When MgZnCd5Te7 (Cm) is calculated with DFT-HSE06, the shortest distance from Cd to its first shell of neighbours is 2.831 Å and the longest distance from Cd to its first shell of neighbours is 2.843 Å.

We ran DFT-r2SCAN on Mg2CdSc6In3 (C2/m) and found that its shortest distance from Cd to its first shell of neighbours is 3.090 Å and its longest distance from Cd to its first shell of neighbours is 3.314 Å.

We ran DFT-HSE06 on ordered Cd0.75Zn0.25Se0.75Te0.25 (Pm) and found that its shortest distance from Cd to its first shell of neighbours is 2.660 Å and its longest distance from Cd to its first shell of neighbours is 2.832 Å.

We ran DFT-HSE06 on Cd3In3P3Se2S (Cm) and found that its shortest distance from Cd to its first shell of neighbours is 2.546 Å and its longest distance from Cd to its first shell of neighbours is 2.670 Å.

We ran DFT-HSE06 on ordered Sr2Cd0.5Hg0.5As2 (Cm) and found that its shortest distance from Cd to its first shell of neighbours is 2.697 Å and its longest distance from Cd to its first shell of neighbours is 2.876 Å.

We ran DFT-HSE06 on NaLiCdO2 (C2/m) and found that its shortest distance from Cd to its first shell of neighbours is 2.115 Å and its longest distance from Cd to its first shell of neighbours is 2.154 Å.

When PbCd3S4 (Cm) is calculated with DFT-HSE06, the shortest distance from Cd to its first shell of neighbours is 2.505 Å and the longest distance from Cd to its first shell of neighbours is 2.691 Å.